At the r²SCAN level, a (010)-oriented surface of Y2MgHfO6 (P21/c) (outermost layer a half layer of O, subsurface a half layer of O and YO) shows an outward displacement of the outermost O atoms relative to the slab centre of -0.16 angstrom.

At the r²SCAN level, the (311) surface of Y2ZnO4 (C2/m) (ending in ZnO (out of Y2ZnO4) over Y2O3 (out of Y2ZnO4) and Y2ZnO4) shows an outward displacement of the outermost Zn atoms relative to the slab centre of -0.34 angstrom and an outward displacement of the outermost O atoms relative to the slab centre of -0.11 angstrom.